With DFT-HSE06, we obtain for ordered Fe$_{8}$In$_{0.5}$Ga$_{0.5}$ (space group C2/m, monoclinic) (remark: doubtful: it includes the strain energy of another functional's geometry) an enthalpy of mixing ΔH$_{mix}$ from the I4/mmm end members Fe$_{8}$Ga and Fe$_{8}$In of 9.380 meV atom⁻¹.